Formula	Space group	Theory	Result	lab value
orthorhombic GeSe	-	DFT (LDA)	Voigt–Reuss–Hill shear modulus 24.09 GPa; Young's modulus (Voigt–Reuss–Hill average) 59.86 GPa; Poisson's ratio ν_H in the Hill approximation 0.242	-
HfTiSiGe	#6	PET-OMat-S (machine-learned potential)	Voigt–Reuss–Hill shear modulus 75.75 GPa; Young's modulus (Voigt–Reuss–Hill average) 191.9 GPa; Poisson's ratio ν_H in the Hill approximation 0.267; aggregate compressional wave velocity V_P 5.416 km/s; isotropic aggregate V_S 3.056 km/s; Debye characteristic temperature from elastic data 395.6 K	-
CdBe3S2Te2	Cmm2	SevenNet-0 (machine-learned potential)	Voigt–Reuss–Hill shear modulus 21.41 GPa; Young's modulus (Voigt–Reuss–Hill average) 56.95 GPa; Poisson's ratio ν_H in the Hill approximation 0.330; aggregate compressional wave velocity V_P 4.329 km/s; isotropic aggregate V_S 2.182 km/s; Debye characteristic temperature from elastic data 263.3 K	-
KAsO2	#166	DFT-PBEsol	Voigt–Reuss–Hill shear modulus 50.31 GPa; Young's modulus (Voigt–Reuss–Hill average) 128.4 GPa; elastic modulus C11 172.1 GPa; elastic modulus C12 62.70 GPa; elastic modulus C13 56.67 GPa	-
B1 ZnO	-	DFT-PBEsol	Voigt–Reuss–Hill shear modulus 69.63 GPa; Young's modulus (Voigt–Reuss–Hill average) 186.0 GPa; Poisson's ratio ν_H in the Hill approximation 0.335; aggregate compressional wave velocity V_P 6.373 km/s; isotropic aggregate V_S 3.171 km/s; Debye characteristic temperature from elastic data 495.8 K	ZnO (P63mc): Young's modulus 124 GPa (298 K), longitudinal speed of sound 6.33 km/s, transverse speed of sound 2945 m/s (single crystal, thickness shear mode), Debye temperature 416 K; ZnO (hexagonal, P63mc): shear modulus 45 GPa (polycrystal, 293 K); ZnO (zincite, P63mc): Poisson's ratio 0.357 (polycrystal, 298 K, 99% dense, ultrasonic interferometry)
InGa2BSb4	#156	MACE-MPA-0 (machine-learned potential)	Voigt–Reuss–Hill shear modulus 22.83 GPa; Young's modulus (Voigt–Reuss–Hill average) 59.72 GPa; elastic modulus C11 78.66 GPa; elastic modulus C12 36.46 GPa; elastic modulus C13 32.58 GPa; elastic modulus C33 109.4 GPa	-
zirconium nitride (Zr8N5)	#115	PET-OMat-S (machine-learned potential)	Voigt–Reuss–Hill shear modulus 82.71 GPa; Young's modulus (Voigt–Reuss–Hill average) 212.5 GPa; elastic modulus C11 305.9 GPa; elastic modulus C12 119.2 GPa; elastic modulus C13 98.29 GPa; elastic modulus C33 247.5 GPa	-
Al8C3Si3	#12	PET-OMat-S (machine-learned potential)	Voigt–Reuss–Hill shear modulus 32.67 GPa; Young's modulus (Voigt–Reuss–Hill average) 87.67 GPa; Poisson's ratio ν_H in the Hill approximation 0.342; aggregate compressional wave velocity V_P 7.344 km/s; isotropic aggregate V_S 3.600 km/s; Debye characteristic temperature from elastic data 479.5 K	-